Calculated properties

MACE-MPA-0 (machine-learned potential) predicts that RbCs2P (space group Fm-3m) has a cell volume per atom of 40 Å^3/atom. DFT (PBEsol) gives NbIr (space group P4/mmm) (+1.6% biaxial strain in the (110) plane) a lowest zone-center optical phonon frequency (negative if imaginary) of 142.7 cm^-1. WC predicts that tetragonal GeTe4Zn2 (space group I-42m) has a cell volume per atom of 29 Å^3/atom. DFT (PBEsol) predicts that tetragonal Ag5CdSr (space group I-4m2) has a G_Hill of 23.73 GPa, an E_Hill of 64.63 GPa, an elastic stiffness coefficient c11 of 106.0 GPa, an elastic stiffness coefficient c12 of 75.10 GPa, an elastic stiffness coefficient c13 of 49.98 GPa and an elastic stiffness coefficient c33 of 140.7 GPa. HSE06 hybrid DFT gives orthorhombic Au2BrCs3 (space group Immm) a cell volume per atom of 51 Å^3/atom. HISS predicts that Fr5CuO2Te (space group P4/mmm) (-1% biaxial strain in the (110) plane) (remark: without LO-TO splitting) has a highest-frequency Γ mode without LO–TO splitting of 624 cm^-1. DFT (PBEsol) gives tetragonal GaNiPd2 (space group P4/mmm) (remark: without LO-TO splitting) a highest-frequency Γ mode without LO–TO splitting of 238 cm^-1. optB88-vdW predicts that cubic BPt3Zr (space group Pm-3m) has a calculated E_g of 0.0 eV. DFT (PBEsol) gives rhombohedral N6NbTi2V3 (space group R3) a DOS within ~0.4 eV of E_F of 0.545 states/eV per atom, a G_Hill of 215.7 GPa, an E_Hill of 527.8 GPa, an elastic stiffness coefficient c11 of 534.3 GPa, an elastic stiffness coefficient c12 of 160.3 GPa and an elastic stiffness coefficient c13 of 194.8 GPa. DFT (PBEsol) gives tetragonal Cd4MgS3Te2 (space group I-4m2) (remark: without LO-TO splitting) a highest-frequency Γ mode without LO–TO splitting of 302 cm^-1. r2SCAN meta-GGA predicts that monoclinic CCa2Cu2Ge2 (space group C2/m) has an enthalpy of formation of -0.2 eV atom⁻¹. r2SCAN+SOC predicts that trigonal HfN4TaZr2 (space group P3m1) has a cell volume per atom of 12 Å^3/atom. HISS gives tetragonal BiGdY (space group I4/mmm) a DOS within ~0.4 eV of E_F of 0.480 states/eV per atom, a spin polarization near the Fermi level of 4.89 % and a largest on-site spin moment of 7.795 Bohr magnetons. DFT-LDA gives A15 Mo3Sn (space group Pm-3n) a cell volume per atom of 16 Å^3/atom. TM predicts that PtNi3O6 (space group R3) has a cell volume per atom of 10 Å^3/atom. PBE0 gives orthorhombic Ca3F2Sn (space group Cmcm) a lowest zone-center optical phonon frequency (negative if imaginary) of 49.99 cm^-1.